Simulation summary

compound & symmetry & system & theory & remark & result \\
\hline
cubic TaCo$_2$ & Fd$\bar{3}$m & W$_{Ta}$, 1-in-8 replacement & r2SCAN-L & - & density of states within about 0.4 eV of the Fermi level 1.380 states/eV per atom; spin polarisation near the Fermi level -14.40 %; largest spin moment on one atom 0.380 μB \\
hexagonal NbC & P6$_3$/mmc & niobium-site vanadium (site 1 of 2), 1-in-24 replacement & DFT (PBEsol) & - & density of states within about 0.4 eV of the Fermi level 0.392 states/eV per atom \\
Nb2SSeTe2 & #156 & neutral vacant Se site, periodic cell with 24 atoms & HSE06+D3(BJ) & doubtful: the cells may differ in a second way, such as a distortion that only some of them made, so their differences needn't come from the stated change & density of states within about 0.4 eV of the Fermi level 0.374 states/eV per atom \\
trigonal PtPd$_2$Te$_6$ & P$\bar{3}$m1 & Vac$_{Pt}^{0}$, 36-atom supercell & r2SCAN meta-GGA & - & density of states within about 0.4 eV of the Fermi level 0.428 states/eV per atom \\
orthorhombic ZnWSe$_4$ & Pnc2 & - & revTPSS & - & density of states within about 0.4 eV of the Fermi level 0.419 states/eV per atom \\
cubic NbIrCu$_4$ & F$\bar{4}$3m & Ru$_{Cu}$, 1-in-16 replacement & DFT (PBEsol) & - & density of states within about 0.4 eV of the Fermi level 0.469 states/eV per atom \\
Nb14WZn & P4/mmm & - & HISS & - & density of states within about 0.4 eV of the Fermi level 0.835 states/eV per atom \\
tetragonal NpOSe & P4/nmm & - & DFT (PBEsol) & doubtful & density of states within about 0.4 eV of the Fermi level 1.680 states/eV per atom; spin polarisation near the Fermi level 98.31 % \\
PtSnNb$_2$S$_8$ & - & Pt$_{Nb}^{0}$ (site 2 of 2) in a sheet, 36-atom supercell & DFT (PBEsol) & - & density of states within about 0.4 eV of the Fermi level 0.262 states/eV per atom \\
IrBiO4 & P-1 & neutral Ir vacancy, 36-atom cell & r2SCAN meta-GGA & - & density of states within about 0.4 eV of the Fermi level 0.471 states/eV per atom \\
tetragonal ZrIr$_2$In & P4/mmm & Ta$_{Zr}$, 1-in-8 replacement & HSE06 hybrid DFT & - & density of states within about 0.4 eV of the Fermi level 0.262 states/eV per atom \\
cubic VMo & Pm$\bar{3}$m & Nb$_{V}$, 1-in-16 replacement & HSE06 hybrid DFT & - & density of states within about 0.4 eV of the Fermi level 0.642 states/eV per atom \\
monoclinic Ta$_2$NbCN$_2$ & Cm & Vac$_{N}^{0}$ (next to 4 Nb and 2 Ta), 36-atom supercell & HSE06 hybrid DFT & - & density of states within about 0.4 eV of the Fermi level 0.334 states/eV per atom \\
LaY2AlC & P2/m & - & r2SCAN meta-GGA & - & density of states within about 0.4 eV of the Fermi level 0.464 states/eV per atom \\
tetragonal Ca$_8$Pt$_5$Au & I$\bar{4}$ & Cd$_{Ca}$ (3-fold site), 1-in-16 replacement & rev-vdW-DF2 & - & density of states within about 0.4 eV of the Fermi level 0.391 states/eV per atom \\
Sn3Si11C2 & P3m1 & - & r2SCAN meta-GGA & - & density of states within about 0.4 eV of the Fermi level 0.104 states/eV per atom \\